## Pca2_1 HfO$_2$ (100) slab in vacuum (6 cation layers), polar axis c, with 1 × (O replaced by 2 Cl) on each face per 25 Å² cell
HSE06 on r2SCAN+rVV10 geometries results
remark: not checked against measurements; the k-mesh can miss a band edge
ionisation potential averaged over the two faces: 8.91 eV
electron affinity referenced to the mean vacuum level of the two surfaces: 3.70 eV
computed VBM–CBM gap (counting any surface states): 5.21 eV

## wurtzite ZnO [P6$_3$mc, hexagonal], Li$_{\mathrm{Zn}}$-F$_{\mathrm{O}}$ complex, charge 0, atom: Li with 3 O at 1.92 to 1.93 Å and 1 F at 2.12 Å, part of the defect
r²SCAN results
Li Bader charge q (ground state): 0.86 e

## a-Zn$_2$SiO$_4$, reaction Si-O + HF → Si-F + H-O of one molecule with one Si-O bond, at one 1.64 Å bond picked for a low transition state, with the attacked Si bonded to 4 O, and the leaving O to 1 Si and 2 Zn at angles of 108° and 125° to the bond
PBE0-D3(BJ) on r2SCAN+rVV10 geometries results
remark: the same calculation in r2SCAN+rVV10 missed its lab check on reaction energies; a learned potential made the glass; other bonds change too; the search is unsure in glasses with a metal; includes a lasting rearrangement of the glass
reaction energy relative to the gas-phase molecule and the pristine glass (negative = exothermic): -0.36 eV

## SiClF$_2$/CoSi(100) with mixed Co/Si termination
r2SCAN+rVV10//rev-vdW-DF2 results
remark: the same calculation in rev-vdW-DF2 missed its lab check; the slab's lower magnetic state isn't used
formation energy ΔE$_f$ with respect to gaseous HF, SiH$_4$, HCl and H$_2$: -4.88 eV

## hydroxylated α-cristobalite SiO$_2$(101) (single silanols, 4.9 OH/nm²), O atom (in AlClHO; bonded to H and Al; accepting an H bond from O) of the adsorbed product of the step O-AlCl2* + H2O → O-AlCl(OH)* + HCl (earlier: AlCl3 monomer binds at O-H and loses Cl as HCl), coverage 0.61 per nm²
r2SCAN ΔSCF on r2SCAN+rVV10 geometries results
remark: not checked against measurements; the product may have lower forms
shift in O 1s core ionisation energy relative to oxygen attached to 2 H in H$_2$O gas: -1.86 eV
O 1s initial-state shift vs. O bound to 2 H in H$_2$O(g): 0.06 eV
final-state contribution to the O 1s core-level shift relative to O bonded to 2 H in gas-phase H$_2$O: -1.92 eV

## gaseous MoCl4(NEt2)⁺, singlet, cation of: tetrachloro(diethylamido)molybdenum
ωB97X-D3(BJ) results
remark: the ion is at best metastable
shortest centre–ligand Mo–Cl bond distance: 2.201 Å
maximum Mo–Cl distance (central atom to ligand): 2.274 Å
r(Mo-N): 1.801 Å
minimum Cl-Mo-Cl angle: 88 deg
widest Cl–Mo–Cl angle: 175 deg
smallest ∠(Cl–Mo–N): 93 deg

## the gas-phase oxidative addition Rh(Me-amd)(CO)2 + H2 → RhH2(Me-amd)(CO)2, Me-amd: N,N'-dimethylacetamidinate
transition-state theory with Eckart tunneling on ωB97M-V//ωB97X-D3(BJ) results
remark: this method missed its lab check on rates; may be far slower at low pressure
high-pressure-limit log₁₀(reaction efficiency per collision) at 100 °C: -13.9
high-pressure-limit log₁₀(reaction efficiency per collision) at 200 °C: -11.7
high-pressure-limit log₁₀(reaction efficiency per collision) at 300 °C: -10.2
high-pressure-limit log₁₀(reaction efficiency per collision) at 400 °C: -9.2

## reaction Ru(cyclo[CH2CHCHCHCHCH])(CO)3* → Ru(CO)3* + cyclo[CH2CHCHCHCHCH]* on Ru/Si-terminated CsCl-type RuSi(110)
optB88-vdW//rev-vdW-DF2 results
remark: this method puts whole depositions too far uphill
reaction energy for separately adsorbed reactants and products: -0.68 eV